First-principles data

Pd2 Sn1 Ti1, (110) film, about 9 Å thick, with Pt for the outermost Pd by PBEsol → density of electronic states g(E) within roughly 0.2 eV on either side of the Fermi level 0.762 states/eV per atom
hexagonal Mo1 P4 Ta2 W1 in P-6m2, (11-20) facet, 8.1 Å film by LDA → density of electronic states g(E) within roughly 0.2 eV on either side of the Fermi level 0.849 states/eV per atom
monoclinic N2 V1 Zr2 in C2/m, (110) facet, 16.4 Å film by PBEsol → density of electronic states g(E) within roughly 0.2 eV on either side of the Fermi level 0.523 states/eV per atom
orthorhombic Cu1 Sn2 in Pnma, (001) facet, 11.7 Å film by r2SCAN (remark: doubtful) → density of electronic states g(E) within roughly 0.2 eV on either side of the Fermi level 0.493 states/eV per atom
Ba3LaS4 in P2/c, (110) surface, 11.1 Å film by r2SCAN → density of electronic states g(E) within roughly 0.2 eV on either side of the Fermi level 0.313 states/eV per atom
orthorhombic Cu1 Pt2 in Cmcm, (100) facet, 3.8 Å film by PBEsol → density of electronic states g(E) within roughly 0.2 eV on either side of the Fermi level 1.406 states/eV per atom
monoclinic Cu2 Ga1 Y2 in C2/c by PBEsol → density of electronic states g(E) within roughly 0.2 eV on either side of the Fermi level 0.763 states/eV per atom, Voigt–Reuss–Hill shear modulus 31.38 GPa, VRH-averaged elastic modulus E 83.95 GPa, VRH Poisson's ratio 0.338, polycrystalline longitudinal elastic wave velocity v_l 4.419 km s⁻¹, polycrystalline transverse sound velocity 2.188 km s⁻¹
tetragonal Ru1 Ta5 in P4/mmm, (110) facet, 9.1 Å film by MS-PBEl → density of electronic states g(E) within roughly 0.2 eV on either side of the Fermi level 1.068 states/eV per atom
Zr2FeIn, (110) film, about 9 Å thick (on the ordered crystal's own axes) by PBEsol → density of electronic states g(E) within roughly 0.2 eV on either side of the Fermi level 0.715 states/eV per atom, maximum spin magnetic moment on a single atom 0.000 Bohr magnetons
monoclinic In1 Pt2 Sn3 Sr2 in Cm, (010) facet, 11.1 Å film by HSE06 → density of electronic states g(E) within roughly 0.2 eV on either side of the Fermi level 0.364 states/eV per atom
La4BBrCl4 in C2/m by PBEsol+D3(BJ) → density of electronic states g(E) within roughly 0.2 eV on either side of the Fermi level 0.479 states/eV per atom
hcp Ca, (0001) facet, 19.2 Å film by PBEsol → density of electronic states g(E) within roughly 0.2 eV on either side of the Fermi level 1.380 states/eV per atom
orthorhombic In1 Mg2 Rh3 in Cmmm, (010) facet, 13.2 Å film by LDA → density of electronic states g(E) within roughly 0.2 eV on either side of the Fermi level 0.544 states/eV per atom
Ti3Mo2Pt in Cmmm, (010) surface, 13.2 Å film by PBEsol → density of electronic states g(E) within roughly 0.2 eV on either side of the Fermi level 1.062 states/eV per atom
hexagonal Ag1 Pd1 Zr1 in P6_3/mmc, (11-20) facet, 4.7 Å film by r²SCAN+D3(BJ)+SOC → density of electronic states g(E) within roughly 0.2 eV on either side of the Fermi level 0.794 states/eV per atom
Ni1 Zn3 Zr2, (10-10) film, about 9 Å thick (on the ordered crystal's own axes), with Li for the outermost Zn by HSE06 → density of electronic states g(E) within roughly 0.2 eV on either side of the Fermi level 0.465 states/eV per atom, spin polarization around the Fermi energy 2.14 %, maximum spin magnetic moment on a single atom 0.784 Bohr magnetons
MoCo2Al in P4/mmm, (110) surface, 7.6 Å film by LDA → density of electronic states g(E) within roughly 0.2 eV on either side of the Fermi level 1.025 states/eV per atom
orthorhombic In2 Pd1 in Fddd, (100) facet, 8.2 Å film by vdW-DF-cx → density of electronic states g(E) within roughly 0.2 eV on either side of the Fermi level 0.403 states/eV per atom
trigonal Ag1 Au2 In1 Sb1 in P3m1, (11-20) facet, 6.4 Å film by HSE06 (remark: doubtful) → density of electronic states g(E) within roughly 0.2 eV on either side of the Fermi level 0.302 states/eV per atom
trigonal Al1 Ga2 Ni2 in P-3m1 by HISS+SOC → density of electronic states g(E) within roughly 0.2 eV on either side of the Fermi level 0.204 states/eV per atom
monoclinic Cu5 Pt1 in P2/m, (001) facet, 6.2 Å film by r2SCAN → density of electronic states g(E) within roughly 0.2 eV on either side of the Fermi level 0.381 states/eV per atom
monoclinic Hf1 Nb2 S8 Ta1 in C2/m, sheet, 1 layer by HSE06+D3(BJ) → density of electronic states g(E) within roughly 0.2 eV on either side of the Fermi level 0.269 states/eV per atom
tetragonal Nb1 W8 in I4/mmm, (100) facet, 4.8 Å film by HSE12 → density of electronic states g(E) within roughly 0.2 eV on either side of the Fermi level 0.783 states/eV per atom
rhombohedral Fe3 Ga2 in R-3m by r2SCAN → density of electronic states g(E) within roughly 0.2 eV on either side of the Fermi level 0.586 states/eV per atom, spin polarization around the Fermi energy -50.89 %, maximum spin magnetic moment on a single atom 2.572 Bohr magnetons